Computed values

monoclinic HfO2 (P21/c), Mo on Hf's site, net spin 2 μB at charge 0 and 3 μB at charge -1 / HISS (remark: the host also self-traps holes; such barriers missed their lab check, and real ones can be far lower) / hole capture barrier from Marcus theory (initial charge state -1): 1.47 eV